| Compound | System | Theory | Remark | ΔE_B(Cl 2p3/2) relative to Hf-bonded Cl in HfCl4 gas [eV] | Initial-state term of ΔE_B(Cl 2p3/2) relative to Cl attached to Hf in HfCl4 gas [eV] | Cl 2p3/2 BE shift due to final-state effects, referenced to Cl bound to Hf in HfCl4 vapor [eV] |
|---|---|---|---|---|---|---|
| (101)-oriented α-cristobalite SiO2 with a single-silanol surface concentration of 4.9 × 10¹⁴ cm⁻² | Cl atom (in C3H7Cl2HfO; bonded to Hf; accepting an H bond from O; one of 2 alike) of the adsorbed product of the step O-HfCl3* + iPrOH → O-HfCl2(OiPr)* + HCl (earlier: HfCl4 binds at O-H and loses Cl as HCl), θ = 0.61 nm⁻² | r2SCAN ΔSCF on r2SCAN+rVV10 geometries | not checked against measurements; the product may have lower forms | -1.37 | -0.73 | -0.64 |